Calculated properties

Formula; Space group; Case; Theory; Remark; Result
bare m-HfO2(001) surface; -; "O atom (in C5HF6O2; bonded to C, and to Hf of the surface) of reacted hexafluoroacetylacetone (enol) (split into C5HF6O2 (on Hf and O) and H (on O)), adsorption density 0.95 nm⁻²"; r2SCAN ΔSCF on r2SCAN+rVV10 geometries; "its lab check passed, but had no case like this; the surface is metastable, as it has a lower form; other products may be lower"; "core-level O 1s binding energy (from the vacuum level of the adsorbate-free surface, calibrated to one measured line) 537.00 eV; core-level O 1s binding-energy shift (relative to the substrate's own line) 0.95 eV; initial-state part of the O 1s shift (relative to the substrate's own line) 0.19 eV; final-state (screening) part of the O 1s shift (relative to the substrate's own line) 0.76 eV"
ZrO2(001) (monoclinic, hydroxylated, 7.5 bridging OH/nm²); -; "gain peak (mostly the O-H stretch of hydrogen-bonded OH bonded to two Zr; the higher in wavenumber of 2 such) in the infrared difference spectrum (after less before, reacting groups only, field normal to the surface, 20 cm-1 line width) of the step O-H* + MoO2Cl2 → O-MoO2Cl* + HCl, cell area 1.1 nm²"; r2SCAN+rVV10; "such values missed their lab check in r2SCAN+rVV10; the product may have lower forms"; harmonic wavenumber 3441 cm-1
W on Zn's site with added H near the interface of amorphous Al2O3 on amorphous InGaZn4O7; -; 2.7 Å into the amorphous InGaZn4O7 from interface 1; HSE06 hybrid DFT; "one site in one model; shallow levels aren't counted; includes a wider rearrangement of the stack"; stable charge across the gap of amorphous InGaZn4O7 5 e
WOCl4 adsorbed on Si-terminated tetragonal WSi2(112) precovered with 5.6 I per nm²; -; 1.24 nm² cell; RPBE//rev-vdW-DF2; "the same calculation in rev-vdW-DF2 missed its lab check on clean surfaces; the surface itself rearranges; the layer rearranges into a higher form than its reference, and a lower one may exist; an adsorbed state may be short-lived; the layer has a lower arrangement that the search missed; may include a further rebuilding of the surface; the clean surface was searched harder than the layer; it binds differently on the clean surface"; change in adsorption energy from the clean surface (positive if weaker) 2.08 eV
vacant N site near the boundary between non-crystalline Al2O3 and non-crystalline Si3N4; -; within a-Si3N4, 3.1 Å beyond interface 2, first shell of 3 Si; r2SCAN meta-GGA; "one site in one model; the carrier is trapped on other atoms nearby; not converged with the cell's size; the same calculation in HSE06 missed its lab check"; "effective correlation energy U (charge +2) -0.28 eV; effective correlation energy U (charge +1) 3.01 eV"
otherwise saturated Cl/Si(001)-(2×1) surface; -; reaction GeH3SiH3(g) → GeH3* + SiH3* (dissociative adsorption) at the two atoms of one dimer (bare Si and bare Si), 2.36 nm² supercell; transition-state theory on HSE06-D3(BJ)//r2SCAN+rVV10 with a ωB97M-V cluster correction; "r2SCAN+rVV10 missed its lab check on barriers; a lower path may exist"; "log10 of the rate constant of crossing the barrier in s⁻¹ (from the adsorbed state, 800 °C) 7.9; log10 of the rate constant of crossing the barrier in s⁻¹ (from the adsorbed state, 1000 °C) 8.7"
moly disilicide; I4/mmm; K diffusing by the vacancy mechanism, occupying the Si lattice site, associated with a missing Si atom; RPBE on r2SCAN geometries; "not checked against measurements; may not be converged with the cell's size"; solute-vacancy binding energy (positive if they attract) 1.13 eV
germanium; -; complex formed by interstitial O and substitutional N, at the measured lattice, charge 0, spin 1/2, about C1 symmetry, nucleus: Ge with 4 Ge at 2.44 to 2.45 Å, 2.45 Å from the atom with the most spin; HSE06 hybrid DFT; -; "net spin on the atom (in its Voronoi cell) 0.046 electrons; net s spin on the atom (in its PAW sphere) 0.001 electrons; net p spin on the atom (in its PAW sphere) 0.015 electrons; net d spin on the atom (in its PAW sphere) 0.004 electrons"
a free-standing (100) film of 6 cation layers cut from α-PbO2-type (Pbcn) TiO2; -; indexed on a 4.5 × 5.5 × 4.9 Å cell, with 1 H2O taken up on each face per 27 Å² cell; one-shot HSE06 on r2SCAN+rVV10 orbitals and geometries; "not checked against measurements; sensitive to the arrangement of H; one-shot gaps come out too wide in this compound; the k-mesh can miss a band edge"; electron affinity (from the bulk band edge, mean of both faces) 3.50 eV
gas-phase dissociation SbH2(NHtBu) → SbH(NHtBu) + H; -; -; B2GP-PLYP-D3(BJ)//ωB97X-D3(BJ); not checked against measurements; bond dissociation energy at 0 K 2.56 eV
Ba-substituted polar orthorhombic Hf0.5Zr0.5O2 with Ba on 6.25% of cation sites and 3.12% of the O sites vacant to compensate it; -; polar-phase (001) in-plane lattice, ε_∥ = -2%, this phase in its lowest-energy epitaxial orientation, single quasirandom Hf15Zr15Ba2O62 supercell; r2SCAN+rVV10; not checked against measurements; "shortest edge of the pseudocubic cell 4.934 Å; middle edge of the pseudocubic cell 5.191 Å; longest edge of the pseudocubic cell 5.316 Å"
3C-carborundum; -; complex formed by interstitial H and C on the Si site, 3C polytype, charge 0, spin 1/2, about C3v symmetry, nucleus: C with 1 C at 1.57 Å and 3 Si at 1.90 to 1.95 Å, 1.57 Å from the atom with the most spin, mean of 3 alike; DD-PBE0 on HSE06 geometries; -; "isotropic ¹³C hyperfine coupling a -10.5 MHz; axial ¹³C hyperfine coupling b (A∥ = a + 2b) 1.76 MHz; net spin on the atom (in its Voronoi cell) 0.017 electrons"
solute SiF3-C2H5 in liquid H2O; -; before reaction begins at the bond denoted by the dash; ωB97M-V/SMD//B3LYP-D4; -; "Si-C Wiberg bond order (bond to the leaving group) 0.83; intrinsic atomic orbital charge on the central Si 2.03 e; intrinsic atomic orbital charge on the leaving C -0.77 e; HOMO energy -11.479 eV; LUMO energy (may be a diffuse state) 0.902 eV"
hexagonal La2O3; P-3m1; Hf on La's site next to a vacancy of O, charge +3, on the O site with 4 La at 2.37 to 2.45 Å; r2SCAN meta-GGA; such values missed their lab check, which had only other elements; "initial-state La 3d binding-energy shift from the perfect crystal (one atom 3.1 Å from the defect's centre) 0.27 eV; initial-state La 3d binding-energy shift from the perfect crystal (mean over 2 atoms 3.2 Å from the defect's centre) 0.23 eV; initial-state La 3d binding-energy shift from the perfect crystal (mean over 4 atoms 4.0 Å from the defect's centre) 0.49 eV; initial-state La 3d binding-energy shift from the perfect crystal (mean over 3 atoms 4.7 Å from the defect's centre) 0.07 eV; initial-state La 3d binding-energy shift from the perfect crystal (one atom 4.9 Å from the defect's centre) 0.48 eV"
ionization equilibrium [Pb(C3H3O4)(H2O)3]⁺ ⇌ H⁺ + [Pb(C3H2O4)(H2O)3] in aqueous media; -; ligand, in any protonation state: malonate; ωB97M-V/C-PCM//B3LYP-D4 with no outer waters and a literature proton hydration energy; the same calculation in ωB97M-V/SMD missed its lab check; pKa at 25 °C 4.6
amorphous indium gallium zinc oxide with an atomic ratio of In:Ga:Zn = 2:1:3; -; "O atom (bonded to 4 Zn; 3.45 Å from the defect) at an O vacancy (charge +2; the missing O was bonded to 2 In and 2 Zn; nearest metals In at 2.3 Å, In at 2.6 Å, Zn at 2.7 Å, Zn at 3.0 Å and Zn at 3.1 Å)"; HSE06 on r2SCAN geometries; "such values missed their lab check; a learned potential made the glass"; quadrupole coupling C_Q of ¹⁷O 2.32 MHz
clean MgO(100) surface; -; reaction MgCl2* + en(g) → MgCl2(en)* (en = ethylenediamine) at a top Mg atom (originally bonded to 5 O), 1.41 nm² surface cell; RPBE//r2SCAN+rVV10; "not checked against measurements; a state may be metastable"; reaction energy of the ligand's uptake -0.44 eV
α-cristobalite SiO2(101) surface with 4.9 single silanol groups per nm²; -; "loss peak (mostly the O-H stretch of weakly hydrogen-bonded OH bonded to Si; the higher in wavenumber of 2 such) in the infrared difference spectrum (after less before, reacting groups only, field normal to the surface, 20 cm-1 line width) of the step O-HfBr3* + NH3 → O-HfBr2(NH2)* + HBr (earlier: HfBr4 binds at O-H and loses Br as HBr), cell area 1.6 nm²"; r2SCAN+rVV10; "not checked against measurements; the product may have lower forms"; infrared intensity lost (per cell, as that of one line of the same height) 2.5 km/mol
uncovered (0001) face of ruthenium; -; "F atom (bonded to Ti, and to Ru of the surface; F-Ti 1.91 Å, F-surface Ru 2.13 Å) of intact adsorbed TiF4, adsorption density 0.99 nm⁻²"; r2SCAN ΔSCF on r2SCAN+rVV10 geometries; its lab check passed, but had no case like this; core-level F 1s binding energy (from the Fermi level, calibrated to one measured line) 684.11 eV
bare Al(111); -; "C atom (in C4H10Ga; bonded to 2 H, C and Ga; one of 2 alike) of reacted GaEt3 (split into C4H10Ga (on Al) and C2H5 (on Al)), coverage 0.91 per nm²"; r2SCAN ΔSCF on r2SCAN+rVV10 geometries; "not checked against measurements; other products may be lower"; "core-level C 1s binding-energy shift (relative to C bonded to 2 H, C and Ga in gaseous GaEt3, after adding the adsorbate-free surface's work function) -1.88 eV; initial-state part of the C 1s shift (relative to C bonded to 2 H, C and Ga in gaseous GaEt3, after adding the adsorbate-free surface's work function) 0.44 eV; final-state (screening) part of the C 1s shift (relative to C bonded to 2 H, C and Ga in gaseous GaEt3, after adding the adsorbate-free surface's work function) -2.32 eV"
nickel monoaluminide; Pm-3m; Sc diffusing by the vacancy mechanism, occupying the Ni lattice site, associated with a missing Ni atom; RPBE on r2SCAN geometries; "the same calculation in r2SCAN missed its lab check; an upper bound"; activation energy of diffusion at a fixed vacancy concentration 2.27 eV
aqueous cleavage of the Ti-N bond of Ti(OOH)(OH)2-NHTi(OH)3 (a cluster model of titanium nitride in peroxide) by HF with H3O⁺; -; 3 extra explicit H2O, [preassociated etchant] = 1 M, via initial coordination of the entering group to the metal; PBE0-D3(BJ)/SMD//B3LYP-D4; "this method missed its lab check; the metal has fewer neighbors than in many solids, so may react far more easily than its film; the metal may hold too few waters; ωB97M-V's barriers on metals are below measured ones; forms with a further bridge, which can be much lower, were left out"; "Gibbs energy barrier at 25 °C (largest rise from the reactants or any minimum reached first) 31.5 kJ/mol; log10 of the Eyring rate per bond in s⁻¹ (25 °C, 1 mol/L of preassociated etchant) 7.3"
LiNbO3-type lithium metatantalate; -; interstitial Zn; DD-RSH-CAM; "a lower state may be missing; the guest may have taken a host atom's site; this method missed its lab check"; transition level below conduction band (+2/+1) 0.62 eV
reaction Ti(N(CH3)2)3(Cp)* → Ti(cyclo[CCHCHCHCH])(N(CH3)2)3* + H* on Si-terminated C54-TiSi2(111) precovered with 8.8 Cl per nm²; -; surface cell area 1.82 nm²; r2SCAN+rVV10//rev-vdW-DF2; "the same calculation in rev-vdW-DF2 missed its lab check on clean surfaces' barriers; the surface itself rearranges; the layer rearranges into a lower form than its reference; an adsorbed state may be short-lived; counts from the reactant's rearranged layer; the top may be too high, as its layer is in a higher form than the reactant's; may include a further rebuilding of the surface"; activation barrier from the adsorbed reactant 2.92 eV
wurtzite-structure Al0.75Sc0.25N with 6.25% cation-site occupancy by hafnium and 2.08% charge-compensating metal-site vacancies; -; (0001) layer, -1% biaxial strain, one quasi-random Al32Sc12Hf3N48 structure, lowest polarization-inversion path found with no constraint on the path, 48 formula units; DFT-LDA; not checked against measurements; switching barrier 62.7 meV per formula unit
bixbyite In2O3; Ia-3; Tc on In's site, on the In site with 6 O neighbours at a mean 2.19 Å, net spin 2 μB at charge +2 and 3 μB at charge +1, in a metastable form at charge +1; HISS; "the host also self-traps holes; such barriers missed their lab check, and real ones can be far lower"; "classical capture barrier from the configuration-coordinate curves (hole capture at charge +1) 0.09 eV; Marcus capture barrier (hole capture at charge +1) 0.05 eV"
AlCu3; Pmmn; free-standing [010] nanowire (d = 0.77 nm), repeat unit Al5Cu15 (20 atoms), axes chosen so that a is shorter than b; r2SCAN meta-GGA; this method missed its lab check on elements' work functions; work function 4.45 eV
isolated Ta⁰–Hg⁰ atom pair; -; lowest-energy electronic solution found, vs. two non-interacting atoms; scalar-relativistic ωB97M-V; "not checked against measurements; lacks spin-orbit coupling, which matters here"; "interaction energy (1.2 Å apart) 130.2 eV; interaction energy (1.3 Å apart) 85.05 eV; interaction energy (1.4 Å apart) 56.36 eV; interaction energy (1.5 Å apart) 37.76 eV; interaction energy (1.6 Å apart) 25.52 eV; interaction energy (1.8 Å apart) 11.79 eV"
molybdenum; Im-3m; interstitial-interstitial B–H complex, 108-site supercell, pair separation 3.60 Å, 1 common host neighbor, B coordinated by 6 Mo and H by 4 Mo; r2SCAN meta-GGA; -; "change in the relaxation volume on pairing -0.1 Å³; largest displacement of a host atom 0.41 Å; Bader charge of B -1.01 e; shortest B-Mo distance 1.99 Å; Bader charge of H -0.53 e; shortest H-Mo distance 1.83 Å"
a-InZnO (In:Zn = 5:1); -; O atom (bonded to 1 In and 3 Zn at 2.02 to 2.10 Å), defect-free quenched configuration #3; r2SCAN meta-GGA; "such values missed their lab check; a learned potential made the glass"; "quadrupole coupling C_Q of ¹⁷O -2.92 MHz; field-gradient asymmetry η 0.46"
MoS2 stack of 6 layers with layer stacking AbA BcB CaC AbA CaC AbA, sites lettered from the bottom; -; stacking sequence read from the bottom up, capital letters denote anions; rev-vdW-DF2; "not checked against measurements; this method probably binds layers somewhat too strongly"; interlayer binding energy (per interface) 22.66 meV/Å²
amorphous In-Ga-Zn oxide (In:Ga:Zn = 4:1:1); -; O atom (neighbours In at 2.19 Å (which has 6 O), In at 2.20 Å (6 O), In at 2.24 Å (6 O), In at 2.36 Å (6 O), In at 2.46 Å (6 O)), defect-free, quenched sample 6; r2SCAN meta-GGA; "not checked against measurements; a learned potential made the glass"; initial-state O 1s binding-energy shift (relative to its element's mean in the defect-free film) 0.14 eV